amorphous Ga43Ge30Zn27 oxide / r2SCAN+rVV10 (remark: a learned potential made the glass) / mass density (ρ) 5.043 g/cm^3 / E-modulus 90.4 GPa / average cation coordination number 4.50 / mean bond distance 1.889 Å / energy of formation -1.82 eV atom⁻¹